Ru<sub>4</sub>Ir<sub>5</sub>Co<sub>3</sub> [P3m1]
functional: r²SCAN
remark: doubtful
total spin moment m<sub>s</sub> of the cell: 16.24 Bohr magnetons

ZrPdIn<sub>2</sub> [Cmcm], (001) slab, 10.4 Å film
functional: r2SCAN+SOC
D(E) averaged from about 0.2 eV below to about 0.2 eV above E<sub>F</sub>: 0.592 states/eV per atom

Y<sub>2</sub>Cu<sub>2</sub>O<sub>2</sub>SeS [Imma]
functional: MACE-MPA-0+D3(BJ) (machine-learned potential)
modulus of rigidity (Hill average): 33.80 GPa
Young's modulus (Voigt–Reuss–Hill average): 88.71 GPa
highest phonon frequency at q = 0 for the cell used in the calculation: 566.2 cm-1
energy relative to the composition-weighted average of YCuOSe and YCuOS in their P4/nmm forms: 5.109 meV atom⁻¹
VRH Poisson's ratio: 0.312
longitudinal sound velocity v<sub>l</sub> (polycrystalline): 4.533 km s⁻¹

HfTiGe [I4/mmm], neutral Ge-on-Hf antisite, 30-atom cell, from the pure elements
functional: GGA-PBEsol
formation enthalpy: 2.85 eV

BeCdSn<sub>2</sub>As<sub>4</sub> [I-42m], Li at the Be position, 1 in 5
functional: r²SCAN
substitution energy E<sub>sub</sub>: 0.40 eV

CuPbAsO<sub>4</sub> [P-1], (010) slab, 11.4 Å film
functional: r2SCAN+SOC
remark: doubtful: it includes the strain energy of another functional's geometry
surface formation energy: 0.29 J/m²

Rb<sub>2</sub>AgCuBr<sub>4</sub>Cl<sub>2</sub> [I4/mmm]
functional: r²SCAN
unit cell dimension a: 7.370 Å
lattice parameter c: 10.67 Å

Ba2NH [R3m], P substituting for N, 1 in 7
functional: HSE
remark: doubtful: it includes the strain energy of another functional's geometry
substitution energy E<sub>sub</sub>: -0.73 eV